{"formula": "LaPd2Al2", "sg": "P4/nmm", "case": "(100) surface, LaPd2Al2-terminated, with LaPd2Al2 beneath", "xc": "r²SCAN", "half the trace of the surface stress tensor (tensile positive) [N/m]": 0.7}
{"formula": "LaMg2", "sg": "P63/mmc", "case": "(10-10) surface, La2Mg-terminated, with 2 Mg beneath", "xc": "r²SCAN", "half the trace of the surface stress tensor (tensile positive) [N/m]": 0.4}
{"formula": "La6N3SeS2", "sg": "C2/m", "case": "(100) surface, La-terminated, with NS beneath", "xc": "r²SCAN", "half the trace of the surface stress tensor (tensile positive) [N/m]": 1.5}
{"formula": "Sc3Zn5", "sg": "I4/mmm", "case": "(101) surface, ending in half a plane of Zn over Zn and Sc", "xc": "r²SCAN", "half the trace of the surface stress tensor (tensile positive) [N/m]": 1.3}